At the r²SCAN with semicore states level, a Ga atom (bonded to 4 O at 1.83 to 1.89 Å) in amorphous 2:1:3 indium-gallium-zinc oxide (undefected host, quenched structure no. 6) (remark: such values missed their lab check; a learned potential made the glass) shows a ⁷¹Ga quadrupole coupling constant (C_Q) of 16.8 MHz.
At the rev-vdW-DF2 level, the reaction Al(Cp)* → Al* + (Cp)* on Al-terminated NiAl(100) (remark: this method missed its lab check; the barrier may be far too high, as the path may not begin at the reactant's lowest pose) shows an apparent activation energy relative to the gas-phase reactant of -1.98 eV.